First-principles data

Formula & Space group & Case & Functional & Remark & Result \\
\hline
VS & Pnma & +1.5% shear strain between [001] and [100] & PBEsol+DMFT & - & largest lasting moment of a d shell in the paramagnet 0.394 μB; largest instantaneous moment of a d shell 1.881 μB; mass enhancement of the quasiparticles 1.470 \\
Ga2AlP2As & Cm, no. 8 & - & DFT-PBEsol & - & formation energy -0.42 eV/atom \\
MgBiO3 & R-3 & - & SevenNet-0 (machine-learned potential) & - & formation energy -1.64 eV/atom \\
Ta2Ti3Ir & R-3m, no. 166 & - & SevenNet-0 (machine-learned potential) & without LO-TO splitting & highest zone-center phonon frequency 291 cm-1 \\
MgZn3Se2Te2 & Pm, no. 6 & in the unit cell of CdZn3Se2Te2 & DFT-HSE06 & - & lowest optical phonon at the zone centre (negative if imaginary) 47.17 cm⁻¹ \\
Pb2CaMoO6 & C2/m, no. 12 & - & N12 & - & shear modulus (Hill average) 38.87 GPa; Young's modulus (Hill average) 103.7 GPa; Poisson's ratio (Hill average) 0.334; longitudinal speed of sound in a polycrystal 4.497 km/s; transverse speed of sound in a polycrystal 2.244 km/s \\
SrGa3Al4 & P4/mmm & - & vdW-DF-cx & - & density of states within about 0.2 eV of the Fermi level 0.238 states/eV per atom \\
BaSrLaRuO6 & R3, no. 146 & uniaxial strain ∥ [11-20]: +3%, transverse dimensions constant & r²SCAN+rVV10 & not the ground state & net magnetic moment 0.30 μB/atom \\
RbK2ReO4 & I-4, no. 82 & (001) in-plane biaxial strain of -1.6% & DFT-r2SCAN & - & volume 19.2 Å³/atom \\
Cu4Hg2SiGeS8 & Pm, no. 6 & -0.5% uniaxial strain parallel to [100] & CHGNet 0.3.0 (machine-learned potential) & - & lowest optical phonon at the zone centre (negative if imaginary) 13.59 cm⁻¹ \\
ScNbMoGa & Cmm2, no. 35 & - & MS-PBEl & - & theoretical band gap 0.00 eV \\
B4PAsSb2 & R3m, no. 160 & - & DFT (LDA) & - & volume 15.0 Å³/atom \\